First-principles data

r²SCAN predicts that a Ga atom (neighbours O at 1.82, 1.83, 1.84 and 1.86 Å; nearest metal Ga at 3.04 Å; 2.51 Å from the defect) at interstitial H (charge 0; as H on metal; nearest metals Zn at 1.7 Å, In at 2.4 Å, Ga at 2.5 Å, Ga at 2.6 Å and In at 3.0 Å) in a-InGaZnO4 obtained at a quenching rate of 3 K ps⁻¹ (remark: a learned potential made the glass; this form is never the stable one in HSE06) has a s-projected atomic spin population (PAW sphere) of -0.001 electrons, an atomic p spin population (PAW sphere) of -0.003 electrons and a spin-up minus spin-down d occupation in the atom's PAW sphere of -0.001 electrons.
HSE06 on r2SCAN geometries gives an In atom (neighbours O at 2.05, 2.13, 2.13, 2.13 and 2.20 Å; nearest metal In at 3.24 Å; 4.84 Å from the defect) at an O vacancy (charge +1; the missing O was bonded to 3 In and 1 Zn; nearest metals In at 1.8 Å, In at 2.2 Å, Zn at 2.2 Å, In at 2.8 Å and In at 3.6 Å) in amorphous oxide of In and Zn in the atomic ratio 2:1 (remark: a learned potential made the glass; it may ionize in a larger cell; this form is never the stable one in HSE06) a s-projected atomic spin population (PAW sphere) of 0.003 electrons, an atomic p spin population (PAW sphere) of 0.002 electrons and a spin-up minus spin-down d occupation in the atom's PAW sphere of 0.001 electrons.
LAK on r2SCAN geometries predicts that a Zn atom (neighbours O at 1.93, 1.98, 2.09 and 2.25 Å; nearest metal Zn at 2.87 Å; 1.9 Å from the defect) at an O vacancy (charge +1; the missing O was bonded to 1 In and 2 Zn; nearest metals Zn at 1.9 Å, In at 2.0 Å, Zn at 2.4 Å, Zn at 2.8 Å and In at 3.4 Å) in amorphous oxide with a metal composition of In:Ga:Zn = 1:1:2 (remark: a learned potential made the glass; this form is never the stable one in HSE06) has a s-projected atomic spin population (PAW sphere) of 0.013 electrons, an atomic p spin population (PAW sphere) of 0.021 electrons and a spin-up minus spin-down d occupation in the atom's PAW sphere of 0.015 electrons.
HSE06 on r2SCAN geometries predicts that a Zn atom (neighbours O at 1.88, 1.98, 2.00 and 2.01 Å; nearest metal Ga at 2.92 Å; 2.54 Å from the defect) at an O vacancy holding two H (charge +1; as two H on metals; the missing O was bonded to 1 In and 3 Zn; nearest metals Zn at 1.8 Å, Zn at 1.9 Å, Zn at 2.1 Å, In at 2.6 Å and Ga at 3.2 Å) in amorphous oxide with a metal composition of In:Ga:Zn = 1:1:4 (remark: a learned potential made the glass; this form is never the stable one in HSE06) has a s-projected atomic spin population (PAW sphere) of -0.002 electrons, an atomic p spin population (PAW sphere) of -0.002 electrons and a spin-up minus spin-down d occupation in the atom's PAW sphere of 0.000 electrons.
HSE06 on r2SCAN geometries gives an In atom (neighbours O at 2.05, 2.13, 2.14, 2.21, 2.34 and 2.41 Å; nearest metal In at 3.09 Å; 5.46 Å from the defect) at an O vacancy (charge +1; the missing O was bonded to 2 In and 1 Ga; nearest metals Ga at 1.9 Å, In at 2.1 Å, In at 2.7 Å, Ga at 3.5 Å and Ga at 3.5 Å) in amorphous oxide of In and Ga in the atomic ratio 1:2 (remark: a learned potential made the glass; this form is never the stable one in HSE06) a s-projected atomic spin population (PAW sphere) of 0.001 electrons, an atomic p spin population (PAW sphere) of 0.001 electrons and a spin-up minus spin-down d occupation in the atom's PAW sphere of 0.001 electrons.
r²SCAN predicts that an In atom (neighbours O at 2.09, 2.11, 2.16, 2.18 and 2.20 Å; nearest metal In at 3.22 Å; 4.87 Å from the defect) at an O vacancy (charge +1; the missing O was bonded to 3 In; nearest metals In at 1.9 Å, In at 2.2 Å, In at 2.3 Å, Ga at 3.0 Å and Zn at 3.1 Å) in amorphous oxide with a metal composition of In:Ga:Zn = 4:2:3 (remark: a learned potential made the glass; it may ionize in a larger cell; this form is never the stable one in HSE06) has a s-projected atomic spin population (PAW sphere) of 0.004 electrons, an atomic p spin population (PAW sphere) of 0.002 electrons and a spin-up minus spin-down d occupation in the atom's PAW sphere of 0.001 electrons.
r²SCAN predicts that an O atom (neighbours Ga at 1.89 Å (which has 3 O), Zn at 1.99 Å (4 O), Zn at 1.99 Å (4 O), Zn at 2.11 Å (4 O); 3.16 Å from the defect) at an O vacancy holding one H (charge 0; as H on metal; the missing O was bonded to 2 Ga and 1 Zn; nearest metals Ga at 1.9 Å, Ga at 1.9 Å, Zn at 2.0 Å, Ga at 3.6 Å and Ga at 3.6 Å) in amorphous oxide of Ga and Zn in the atomic ratio 1:1 (remark: a learned potential made the glass; it may ionize in a larger cell; this form is never the stable one in HSE06) has a s-projected atomic spin population (PAW sphere) of 0.009 electrons and an atomic p spin population (PAW sphere) of 0.039 electrons.
HSE06 on r2SCAN geometries gives an O atom (neighbours Ga at 1.84 Å (which has 4 O), Ga at 1.92 Å (4 O), Zn at 2.02 Å (4 O); 2.56 Å from the defect) at interstitial H (charge 0; as H on metal; nearest metals Zn at 1.7 Å, Ga at 2.5 Å, Ga at 2.8 Å, Ga at 2.9 Å and In at 2.9 Å) in amorphous In-Ga-Zn oxide (In:Ga:Zn = 1:2:1) (remark: a learned potential made the glass; this form is never the stable one in HSE06) a s-projected atomic spin population (PAW sphere) of 0.003 electrons and an atomic p spin population (PAW sphere) of 0.051 electrons.
r²SCAN predicts that an O atom (neighbours Ga at 1.91 Å (which has 4 O), Ga at 1.94 Å (5 O), Ga at 1.96 Å (4 O); 2.39 Å from the defect) at an O vacancy (charge +1; the missing O was bonded to 2 Ga; nearest metals Ga at 1.7 Å, Ga at 1.9 Å, Ga at 3.0 Å, Ga at 3.5 Å and Ga at 3.6 Å) in amorphous Ga2O3 (remark: a learned potential made the glass; this form is never the stable one in HSE06) has a s-projected atomic spin population (PAW sphere) of 0.004 electrons and an atomic p spin population (PAW sphere) of 0.067 electrons.
LAK on r2SCAN geometries predicts that an O atom (neighbours Ga at 1.87 Å (which has 3 O), Ga at 1.88 Å (5 O), Zn at 2.26 Å (5 O), Zn at 2.37 Å (5 O); 2.94 Å from the defect) at an O vacancy holding one H (charge 0; as H on metal; the missing O was bonded to 1 In and 2 Ga; nearest metals Ga at 1.6 Å, Ga at 1.9 Å, In at 2.5 Å, Zn at 3.3 Å and In at 3.5 Å) in amorphous In-Ga-Zn oxide (In:Ga:Zn = 1:3:2) (remark: a learned potential made the glass; it may ionize in a larger cell; this form is never the stable one in HSE06) has a s-projected atomic spin population (PAW sphere) of 0.008 electrons and an atomic p spin population (PAW sphere) of 0.041 electrons.
LAK on r2SCAN geometries predicts that an H atom (neighbours Ga at 1.59 Å (which has 4 O); nearest O at 2.53 and 2.57 Å) at an O vacancy holding one H (charge 0; as H on metal; the missing O was bonded to 3 Ga; nearest metals Ga at 1.6 Å, Ga at 1.7 Å, Ga at 1.9 Å, Zn at 3.2 Å and Ga at 3.3 Å) in amorphous oxide of Ga and Zn in the atomic ratio 5:1 (remark: a learned potential made the glass; this form is never the stable one in HSE06) has a s-projected atomic spin population (PAW sphere) of 0.004 electrons.
HSE06 on r2SCAN geometries predicts that an O atom (neighbours Ga at 1.85 Å (which has 3 O), Ga at 1.85 Å (4 O), Zn at 2.02 Å (4 O); 5.17 Å from the defect) at an O vacancy holding one H (charge 0; as H on metal; the missing O was bonded to 2 Ga and 2 Zn; nearest metals Ga at 1.8 Å, Zn at 2.6 Å, Zn at 2.8 Å, Zn at 3.3 Å and Ga at 3.4 Å) in amorphous Ga-Zn oxide (Ga:Zn = 1:2) (remark: a learned potential made the glass; this form is never the stable one in HSE06) has a s-projected atomic spin population (PAW sphere) of 0.004 electrons and an atomic p spin population (PAW sphere) of 0.055 electrons.
LAK on r2SCAN geometries gives a Ga atom (neighbours O at 1.81, 1.82 and 1.87 Å; nearest metal Ga at 2.74 Å; 1.84 Å from the defect) at an O vacancy (charge +1; the missing O was bonded to 3 Ga; nearest metals Ga at 1.8 Å, Ga at 2.2 Å, Ga at 2.4 Å, Ga at 3.4 Å and Ga at 3.5 Å) in amorphous oxide of In and Ga in the atomic ratio 1:5 (remark: a learned potential made the glass; this form is never the stable one in HSE06) a s-projected atomic spin population (PAW sphere) of 0.036 electrons, an atomic p spin population (PAW sphere) of 0.067 electrons and a spin-up minus spin-down d occupation in the atom's PAW sphere of 0.020 electrons.
r²SCAN predicts that an In atom (neighbours O at 2.09, 2.11, 2.16, 2.18 and 2.28 Å; H at 2.44 Å; nearest metal Ga at 3.14 Å; 2.11 Å from the defect) at an O vacancy holding two H (charge +1; as H2; the missing O was bonded to 1 In and 2 Ga; nearest metals Ga at 1.8 Å, In at 2.1 Å, Ga at 3.0 Å, Ga at 3.0 Å and Ga at 3.2 Å) in amorphous oxide of In and Ga in the atomic ratio 1:1 (remark: a learned potential made the glass; it may ionize in a larger cell; this form is never the stable one in HSE06) has a s-projected atomic spin population (PAW sphere) of 0.038 electrons, an atomic p spin population (PAW sphere) of 0.030 electrons and a spin-up minus spin-down d occupation in the atom's PAW sphere of 0.009 electrons.
r²SCAN predicts that a Zn atom (neighbours O at 1.90, 1.95 and 1.96 Å; nearest metal Ga at 2.88 Å; 1.91 Å from the defect) at an O vacancy (charge +1; the missing O was bonded to 1 Ga and 3 Zn; nearest metals Ga at 1.8 Å, Zn at 1.9 Å, Zn at 2.4 Å, Zn at 2.4 Å and Zn at 3.3 Å) in amorphous In-Ga-Zn oxide (In:Ga:Zn = 2:1:3) (remark: a learned potential made the glass; it may ionize in a larger cell; this form is never the stable one in HSE06) has a s-projected atomic spin population (PAW sphere) of 0.029 electrons, an atomic p spin population (PAW sphere) of 0.038 electrons and a spin-up minus spin-down d occupation in the atom's PAW sphere of 0.011 electrons.
HSE06 on r2SCAN geometries gives an O atom (neighbours Zn at 1.96 Å (which has 4 O), Zn at 1.99 Å (4 O), Zn at 2.04 Å (4 O), Zn at 2.07 Å (4 O); 2.34 Å from the defect) at interstitial H (charge 0; as H on metal; nearest metals Zn at 1.7 Å, Zn at 2.0 Å, Zn at 2.5 Å, In at 2.6 Å and Zn at 3.0 Å) in amorphous oxide with a metal composition of In:Ga:Zn = 5:1:6 (remark: a learned potential made the glass; the structure isn't a minimum in HSE06; this form is never the stable one in HSE06) a s-projected atomic spin population (PAW sphere) of 0.006 electrons and an atomic p spin population (PAW sphere) of 0.185 electrons.
LAK on r2SCAN geometries gives a Zn atom (neighbours O at 1.88, 1.92, 2.00 and 2.00 Å; nearest metal Ga at 2.81 Å; 4.59 Å from the defect) at an O vacancy (charge +1; the missing O was bonded to 2 Ga and 1 Zn; nearest metals Ga at 1.6 Å, Ga at 1.8 Å, Zn at 2.5 Å, Ga at 3.4 Å and Zn at 3.5 Å) in amorphous oxide with a metal composition of In:Ga:Zn = 1:3:6 (remark: a learned potential made the glass; this form is never the stable one in HSE06) a s-projected atomic spin population (PAW sphere) of 0.001 electrons, an atomic p spin population (PAW sphere) of 0.003 electrons and a spin-up minus spin-down d occupation in the atom's PAW sphere of 0.003 electrons.